DFT results

1. Ru at the Σ3 [11̄0] symmetric tilt grain boundary with (111) boundary plane in bcc Mo, substituted for Mo, areal solute concentration 1.45 atoms/nm²: LAK + Landauer transport (remark: the same calculation in r2SCAN missed its lab check on pure metals' clean boundaries; may not be converged) RA_doped − RA_clean 0.089 fΩ m², AR 0.896 fΩ m², average electron reflection coefficient 51.0 %, area-normalised Landauer conductance, G/A 0.5694 ×10¹⁵ S/m²
2. interstitial F at the Σ7 (321)[-111] symmetric tilt grain boundary in CsCl-type NiAl, 3.26 solutes per nm² of boundary: PBEsol + Landauer transport (remark: the same calculation in r2SCAN missed its lab check on pure metals' clean boundaries; the solute changed the boundary's structure; may not be converged) RA_doped − RA_clean 0.23 fΩ m², AR 0.939 fΩ m², average electron reflection coefficient 49.7 %, area-normalised Landauer conductance, G/A 0.5285 ×10¹⁵ S/m²
3. O at the Σ7 (111) twist grain boundary in fcc Cu, interstitial, 0.86 solute atoms per nm²: PBEsol + Landauer transport (remark: the same calculation in r2SCAN missed its lab check on pure metals' clean boundaries; the solute changed the boundary's structure; may not be converged) RA_doped − RA_clean 0.074 fΩ m², AR 0.180 fΩ m², average electron reflection coefficient 16.7 %, area-normalised Landauer conductance, G/A 0.9281 ×10¹⁵ S/m²
4. Al at the (21-31) twin boundary in hcp Ru, substituting for Ru, 3.21 solute atoms per nm²: LAK + Landauer transport (remark: the same calculation in r2SCAN missed its lab check on pure metals' clean boundaries; may not be converged) RA_doped − RA_clean 0.189 fΩ m², AR 0.967 fΩ m², average electron reflection coefficient 59.5 %, area-normalised Landauer conductance, G/A 0.6150 ×10¹⁵ S/m²
5. O occupying an interstitial site at an asymmetric Σ = 75 grain boundary (52.2°, boundary planes (3 4̄ 0) and (2 1̄1 10)) in CsCl-type RuAl, site no. 66 of 127 in order of increasing energy from a machine-learning potential, 0.75 solutes per nm²: PBEsol + Landauer transport (remark: the same calculation in r2SCAN missed its lab check on pure metals' clean boundaries) RA_doped − RA_clean 0.015 fΩ m², AR 1.29 fΩ m², electron reflection coefficient R (mean), (3 4̄ 0) side incidence 63.8 %, electron reflection coefficient R (mean), (2 1̄1 10) side incidence 63.9 %, area-normalised Landauer conductance, G/A 0.4933 ×10¹⁵ S/m²
6. Al-decorated Σ7(321)/[1̄11] STGB in fcc-Rh, substituted for Rh, areal solute concentration 3.7 atoms/nm²: PBEsol + Landauer transport (remark: the same calculation in r2SCAN missed its lab check on pure metals' clean boundaries; the solute changed the boundary's structure; may not be converged) RA_doped − RA_clean -0.006 fΩ m², AR 0.501 fΩ m², average electron reflection coefficient 53.5 %, area-normalised Landauer conductance, G/A 1.068 ×10¹⁵ S/m²
7. W at the Σ5 (310)[001] symmetric tilt grain boundary in fcc Ir, substituted for Ir, areal solute concentration 1.07 atoms/nm²: PBEsol + Landauer transport (remark: the same calculation in r2SCAN missed its lab check on pure metals' clean boundaries; may not be converged) RA_doped − RA_clean 0.044 fΩ m², AR 0.828 fΩ m², average electron reflection coefficient 63.0 %, area-normalised Landauer conductance, G/A 0.7613 ×10¹⁵ S/m²